Computed values

LDA (CP2K, on a learned potential's structure) predicts that the Ru Σ7(0001) twist GB with S_Ru at the loose site has a specific GB resistivity γ of 0.5489 fΩ m². LDA (SIESTA, on a learned potential's structure, single-ζ) gives a 2-fold Ru(10-11) GB supercell with O_i at site 2 and O_Ru at the small-volume site a specific GB resistivity γ of 0.6759 fΩ m². r2SCAN (CP2K, on a learned potential's structure) gives a Σ5(310) Mo grain boundary with C at interstitial sites 1 and 2 a specific GB resistivity γ of 1.343 fΩ m². LDA (SIESTA, on a learned potential's structure, single-ζ) predicts that a Σ3 (112) twin boundary in molybdenum with sulfur replacing the host atom at one spacious site per 2 boundary unit cells has a specific GB resistivity γ of 0.8661 fΩ m². LDA (CP2K, on a learned potential's structure) predicts that a Σ17(530) grain boundary in Cu with S in hole 1 has a specific GB resistivity γ of 0.4802 fΩ m². r2SCAN (our DFT code, on a learned potential's structure) gives a (11-24) grain boundary in ruthenium containing a monovacancy at its compressed site a specific GB resistivity γ of 0.7435 fΩ m².